DFT results

With HSE, we obtain for a vacancy of O next to interstitial H in MgO (Fm-3m) a net spin moment (charge +3) of 0 μB.
Calculations on Zr on Hf's site next to interstitial F in monoclinic HfO2 (P21/c) with HSE (remark: Zr_Hf–F_i can rearrange into a lower defect) yield a net spin moment (charge -1) of 0 μB.
Calculations on the complex formed by F incorporated on the O sublattice and N incorporated on the O sublattice in zircon (O4SiZr) with HSE yield a net spin moment (charge +2) of 0 μB, a net spin moment (charge +1) of 1 μB and a net spin moment (charge 0) of 0 μB.
With HSE, we obtain for the complex formed by H at an interstitial site and O at an interstitial site in 4H-CSi (P63mc) a net spin moment (charge +1) of 0 μB and a net spin moment (charge -1) of 0 μB.
With HSE, we obtain for the complex formed by Cl incorporated on the Se sublattice and N incorporated on the Se sublattice in zinc-blende SeZn (F-43m) a net spin moment (charge 0) of 0 μB.
With HSE, we obtain for the complex formed by Al incorporated on the Ga sublattice and C incorporated on the N sublattice in wurtzite GaN (P63mc) a net spin moment (charge +3) of 0 μB, a net spin moment (charge 0) of 1 μB and a net spin moment (charge -1) of 0 μB.
With HSE, we obtain for the complex formed by P incorporated on the S sublattice and Se incorporated on the S sublattice in 2H-MoS2 (remark: P_S–Se_S(-1) has its parts in two layers) a net spin moment (charge -1) of 0 μB.
Calculations on Mg on Ga's site next to Mg on Ga's site in zinc-blende GaAs (F-43m) with HSE yield a net spin moment (charge -2) of 0 μB.
With HSE, we obtain for the complex formed by Si incorporated on the Sc sublattice and a Sc monovacancy in C-type O3Sc2 (remark: the host may rearrange around Si_Sc–v_Sc(+3); another spin is within 0.1 eV) a net spin moment (charge +3) of 1 μB.
With HSE, we obtain for the complex formed by Al incorporated on the Zr sublattice and F incorporated on the O sublattice in HfO4Zr (Pc) (ordered arrangement of the alloy atoms) a net spin moment (charge +1) of 1 μB, a net spin moment (charge 0) of 0 μB, a net spin moment (charge -1) of 1 μB and a net spin moment (charge -2) of 0 μB.
With HSE, we obtain for the complex formed by Re incorporated on the W sublattice and a Se monovacancy in 2H-Se2W a net spin moment (charge +1) of 0 μB, a net spin moment (charge 0) of 1 μB and a net spin moment (charge -1) of 0 μB.
With HSE, we obtain for F on O's site next to a vacancy of O in wurtzite BeO (P63mc) a net spin moment (charge +3) of 0 μB, a net spin moment (charge +1) of 0 μB, a net spin moment (charge 0) of 1 μB and a net spin moment (charge -1) of 0 μB.